Formula & Method & Energy from the start [eV] \\
\hline
Si: the Si(001) surface with 1 B, 1 Cl and 3 H added, and 1 Si removed, structure 056d23 & r2SCAN & -4.15 \\
HfO2: monoclinic HfO2 with 1 Si added, and 1 Hf and 2 O removed, in charge state +2, structure 55811d & PBEsol & -0.28 \\